Within r2SCAN+rVV10, one Ne atom in glassy phosphosilicate network of composition Si₃₂P₄O₇₄ with 0.125 P atoms per Si (at the transition state in one cell's bottleneck window, ringed by 10 silicon, 1 phosphorus and 11 oxygen atoms, centered 2.21 Å from the nearest atom of the unperturbed matrix, closest approach 2.41 Å between neon and oxygen) (remark: the glass is a bond-switching model) is found to have a Bader charge on Ne of -0.03 e, a Δr_max of the host atoms of 0.27 Å and a deformation energy of the glass of 0.11 eV.
Within r2SCAN+rVV10, one Ne atom in amorphous Si₄₄N₆₂H₂₆ (a model of SiN:H at 20 at.% H concentration) (energetically preferred site in one glass model, centered 2.27 Å from the nearest atom of the unperturbed network, closest approach Ne–H at 2.31 Å, guest at rest) (remark: the glass is a bond-switching model) is found to have a Bader charge on Ne of -0.03 e, a Δr_max of the host atoms of 0.08 Å and a deformation energy of the glass of 0.01 eV.
One Ne atom in C₉₆H₅₄ model of a-C:H at 36 at% H (energetically preferred site in one glass model, centered 2.71 Å from the nearest atom of the unperturbed network, closest approach Ne–H at 2.72 Å, guest at rest) was studied in r2SCAN+rVV10 (remark: the glass is a bond-switching model), where its Bader charge on Ne equals -0.02 e, its Δr_max of the host atoms equals 0.01 Å and its deformation energy of the glass equals 0.00 eV.
Within r2SCAN+rVV10, one Ne atom in sp²-hybridized amorphous BN (energetically preferred site in one glass model, centered 3.02 Å from the nearest atom of the unperturbed network, closest approach Ne–B at 3.03 Å, guest at rest) (remark: the glass is a bond-switching model) is found to have a Bader charge on Ne of -0.02 e, a Δr_max of the host atoms of 0.01 Å and a deformation energy of the glass of 0.00 eV.